{"formula": "RuAl(110) slab, initially bare, with N surface coverage of 8.0 atoms per square nanometre", "case": "A = 1.00 nm² per surface cell", "xc": "r²SCAN+rVV10", "remark": "a rebuilt layer, which a real surface needn't reach; r2SCAN+rVV10's magnetism here may be an artefact", "mean Bader charge (added N bonded to 3 Al) [e]": -2.41, "mean N-Al bond length (added N bonded to 3 Al) [Å]": 1.805}
{"formula": "OH-terminated Si(111) (one OH per top Si) with 5.2 OH per nm² replaced by Cl", "case": "A = 1.15 nm² per surface cell", "xc": "r²SCAN+rVV10", "mean Bader charge (added Cl bonded to 1 Si) [e]": -0.76, "mean Cl-Si bond length (added Cl bonded to 1 Si) [Å]": 2.074}
{"formula": "initially bare Cu2O(111) surface at HCl coverage of 14.5 nm⁻²", "case": "A = 1.24 nm² per surface cell", "xc": "r²SCAN+rVV10", "remark": "a rebuilt layer, which a real surface needn't reach", "mean Bader charge (added H bonded to 1 O) [e]": 0.64, "mean H-O bond length (added H bonded to 1 O) [Å]": 0.993}
{"formula": "initially bare GaN(10-10), after replacing 3.0 N per nm² by 3 F each", "case": "0.99 nm² cell", "xc": "r²SCAN+rVV10", "mean Bader charge (added F bonded to 1 Ga) [e]": -0.71, "mean F-Ga bond length (added F bonded to 1 Ga) [Å]": 1.734}
{"formula": "initially bare WO3(001) (monoclinic phase) + 1.8 HBr/nm² adsorbed", "case": "A = 1.08 nm² per surface cell", "xc": "r²SCAN+rVV10", "mean Bader charge (added Br bonded to 1 W) [e]": -0.43, "mean Br-W bond length (added Br bonded to 1 W) [Å]": 2.494}
{"formula": "rhodium (100) surface, bare before adsorption, with 3.5 × 10¹⁴ Br atoms/cm² adsorbed", "case": "A = 1.15 nm² per surface cell", "xc": "r²SCAN+rVV10", "remark": "its electronic state is in doubt", "mean Bader charge (added Br bonded to 4 Rh) [e]": -0.30, "mean Br-Rh bond length (added Br bonded to 4 Rh) [Å]": 2.601}
{"formula": "reconstructed alpha-cristobalite SiO2(101) slab with NH2, 2.5 HCl per nm² adsorbed", "case": "A = 1.63 nm² per surface cell", "xc": "r²SCAN+rVV10", "remark": "the surface is metastable, as it has a lower form", "mean Bader charge (added Cl held by hydrogen bonds alone) [e]": -0.77}
{"formula": "tungsten (110) surface, bare before adsorption, with 10.6 × 10¹⁴ N atoms/cm² adsorbed", "case": "A = 0.85 nm² per surface cell", "xc": "r²SCAN+rVV10", "remark": "a rebuilt layer, which a real surface needn't reach", "mean Bader charge (added N bonded to 4 W) [e]": -1.46, "mean N-W bond length (added N bonded to 4 W) [Å]": 2.084}
{"formula": "SrO-terminated tetragonal SrTiO3 (001), originally clean, after adsorbing 2.5 HF per square nanometre", "case": "A = 1.21 nm² per surface cell", "xc": "r²SCAN+rVV10", "mean Bader charge (added F bonded to 2 Sr) [e]": -0.85, "mean F-Sr bond length (added F bonded to 2 Sr) [Å]": 2.433}
{"formula": "ruthenium (10-10) surface, bare before adsorption, with 8.7 × 10¹⁴ S atoms/cm² adsorbed", "case": "A = 0.92 nm² per surface cell", "xc": "r²SCAN+rVV10", "remark": "r2SCAN+rVV10's magnetism here may be an artefact", "mean Bader charge (added S bonded to 3 Ru) [e]": -0.41, "mean S-Ru bond length (added S bonded to 3 Ru) [Å]": 2.312}
{"formula": "HCl-exposed β-Si3N4(0001) with 6.0 OH/nm² and 6.0 NH/nm², after 5.3 HCl/nm² had adsorbed", "case": "A = 1.50 nm² per surface cell", "xc": "r²SCAN+rVV10", "remark": "a rebuilt layer, which a real surface needn't reach; the starting surface has a lower form", "mean Bader charge (added Cl held by hydrogen bonds alone) [e]": -0.72}
{"formula": "HF-dosed hydroxylated m-ZrO2(001), 7.5 bridging OH/nm² before dosing and 0.9 HF/nm² adsorbed", "case": "A = 1.07 nm² per surface cell", "xc": "r²SCAN+rVV10", "mean Bader charge (added F bonded to 1 Zr) [e]": -0.76, "mean F-Zr bond length (added F bonded to 1 Zr) [Å]": 2.001}